Calculated properties

PBEsol ΔSCF on HSE06 geometries predicts that a Hf atom (bonded to 6 O at 2.04 to 2.22 Å; 2.2 Å from the defect's centre; 1.5 Å into the orthorhombic Hf0.5Zr0.5O2 from the interface) at an O vacancy (charge +2; 0.4 Å into the orthorhombic Hf0.5Zr0.5O2 from the interface) in a stack of o-Hf0.5Zr0.5O2(100)/a-SiO2 heterostructure (remark: atoms' shifts narrowly missed their lab check; one small model of the interface; the alloy is an ordered stand-in; atoms move off their sites; the frozen core made Hf's shifts 21% too large in test molecules) has a core-level Hf 4f binding-energy shift (relative to the mean line inside the orthorhombic Hf0.5Zr0.5O2 without the defect) of 0.86 eV, an initial-state part of the Hf 4f shift (relative to the mean line inside the orthorhombic Hf0.5Zr0.5O2 without the defect) of 0.79 eV and a final-state relaxation contribution to the Hf 4f binding energy shift relative to the average for atoms inside pristine orthorhombic Hf0.5Zr0.5O2 of 0.07 eV.

HSE06 on r2SCAN geometries gives an O atom (bonded to 3 In; 2.62 Å from the defect) at interstitial H (charge -1; as H on metal; nearest metals In at 1.8 Å, Zn at 2.0 Å, In at 2.2 Å, In at 2.7 Å and Zn at 2.8 Å) in InGaZnO4 in the amorphous phase (remark: such values missed their lab check; a learned potential made the glass; usually not the lowest form at this charge) a ¹⁷O QCC (C_Q) of 3.88 MHz.

PBEsol ΔSCF on r2SCAN+rVV10 geometries predicts that an N atom (bonded to 2 C, and to Si of the surface) of intact adsorbed 1,2,4-triazole on dried amorphous SiO2, with strained, exposed Si and 1.4 free OH per nm² (coverage 0.69 per nm²) (remark: its lab check passed, but had no case like this; one small patch, and a learned potential made the glass; the surface is metastable, as it has a lower form) has a N 1s core-electron binding energy (CEBE) from the adsorbate-free substrate's vacuum level on a scale anchored to one measured line of 407.40 eV.

rev-vdW-DF2//r2SCAN+rVV10 gives the reaction N-H* + RuO4 → N-RuO3(OH)* on (111) face of TiN with a complete NH adlayer in the bulk-continuation nitrogen sites (0.93 nm² cell) (remark: r2SCAN+rVV10 missed its lab check on barriers; a structure isn't fully relaxed) a ΔE_TS (vs. separated reactants) of -1.18 eV.

DFT (PBEsol) predicts that iron replacing tungsten at the pure screw (1/2)⟨111⟩ dislocation in W (space group Im-3m, #229) (Burgers vector 1/2⟨111⟩, line along ⟨111⟩, one defect per 8.2 Å of line) has a nearest-neighbor distance of Fe in the bulk of 2.71 Å, a net charge on the iron atom from Löwdin population analysis, in the bulk of 0.52 e and a local magnetic moment of Fe in the bulk host (Hirshfeld partitioning) of 2.21 μ_B.

r2SCAN+rVV10//rev-vdW-DF2 predicts that the reaction Ti(C6H6)2(g) + 3 Al(CH3)3(g) → Al3Ti(s) + 7/2 C6H6(g) + 9 H2(g) (remark: this method missed its lab check, putting depositions too far uphill) has an electronic energy change of the reaction, ΔE of 2.83 eV, a reaction free energy at 200 °C with each gas at 1 bar of -2.02 eV, a reaction free energy at 300 °C with each gas at 1 bar of -2.76 eV and a reaction free energy at 400 °C with each gas at 1 bar of -3.52 eV.

r2SCAN-D4/SMD//B3LYP-D4 gives the breaking of the Ge-O bond in a cluster model of GeO2, Ge(OH)3-OGeH3, on reaction with OH⁻ in the aqueous phase (3 further explicit waters, etchant at 1 mol/L, associative path) (remark: this method missed its lab check) a ΔG of the reactant complex vs. separated reactants (25 °C) of -12.9 kJ mol⁻¹, a Gibbs free energy of the first transition state (Ge-O bond formation and H transfer) relative to the separated reactants at 25 °C of 16.5 kJ mol⁻¹, a G_rel of the intermediate (adduct, 25 °C, separated reactants as reference) of -15.7 kJ mol⁻¹, a Gibbs energy of the Ge–O cleavage transition state (TS2) at 25 °C measured from the reactants at infinite separation of 16.4 kJ mol⁻¹ and a Gibbs energy ΔG of the post-reactive complex relative to the reactants at infinite separation (25 °C) of -7.0 kJ mol⁻¹.

ωB97M-V/SMD//B3LYP-D4 gives the first transition state in the aqueous cleavage of the Si-Ge bond of Si(GeH3)(OH)2-GeH3 (a cluster model of SiGe) by water (helped by ethylenediamine) (3 further explicit waters, etchant at 1 mol/L, associative path; at this point: Si-O forms and H transfer) a Wiberg bond index of the Si–Ge bond to the leaving group of 0.86, an intrinsic atomic orbital partial charge on the central silicon atom of 1.26 e, an IAO charge on the leaving Ge of 0.10 e and a forming-bond Si–O Wiberg index of 0.41.

r2SCAN+rVV10 gives the reaction O-[C3H9Si]* + Hf(OtBu)4 → O-Hf(OtBu)3* + [C3H9Si]OtBu (Hf(OtBu)4 = tetrakis(tert-butoxo)hafnium) at a full inhibitor layer of (dimethylamino)trimethylsilane (bound by SiMe3(NMe2) + H* → SiC3H9* + C2H7N; 2.5 per nm²) on amorphous HfO2 surface with an OH density of 6.7 nm⁻² (1.19 nm² cell) (remark: one patch of a glass that a learned potential made) a Bader charge on the reacting Si atom in the transition state of 2.98 e and a Bader charge on the reacting Hf atom in the transition state of 2.67 e.

RPBE//rev-vdW-DF2 predicts that H atom adsorbed on Ru(0001) at a C6H6 precoverage of 1.3 nm⁻² (1.59 nm² cell) (remark: the same calculation in rev-vdW-DF2 missed its lab check on clean surfaces) has a formation energy with H2(g) as the reference state of -0.43 eV.

transition-state theory on r2SCAN+rVV10 gives the reaction MoOCl4 → MoOCl3* + Cl* on clean Cu(111) surface (0.88 nm² cell, gas at 10 Pa) (remark: this method missed its lab check on sticking probabilities) an Arrhenius activation energy of the surface reaction starting from the adsorbed state at 250 °C of 0.26 eV, a log10 of the attempt frequency for reaction from the adsorbed state in s⁻¹ at 250 °C of 12.9, a log10 of the surface reaction rate constant relative to the adsorbed state, k in s⁻¹, T = 250 °C of 10.3, a log10 of the reverse rate constant in s⁻¹ at 250 °C of 8.1 and a log10(forward TOF / s⁻¹) at 250 °C, without the back reaction of 4.2.

scalar-relativistic LDA predicts that an isolated neutral V–Kr atom pair (lowest electronic state found, relative to the separate atoms) (remark: not checked against measurements) has an interaction energy at a separation of 0.25 Å of 8755.5 eV, an interaction energy at a separation of 0.3 Å of 5738.0 eV, an interaction energy at a separation of 0.35 Å of 3977.3 eV, an interaction energy at a separation of 0.4 Å of 2714.5 eV, an interaction energy at a separation of 0.45 Å of 1907.5 eV and an interaction energy at a separation of 0.5 Å of 1386.2 eV.